DFT results

## the third transition state in the aqueous oxidation of the In-As bond of In(OH)2(H2O)-AsH2 (a cluster model of InAs) by H2O2, no further explicit waters, etchant at 1 mol/L, multistep oxidation; at this point: In-O forms
B3LYP-D4/C-PCM results
length of the In–As bond to the leaving group: 2.705 angstrom
absolute value of the imaginary frequency: 137 cm^-1
forming In–O bond distance: 2.823 angstrom
entering group–reaction centre–leaving group angle: 75 degrees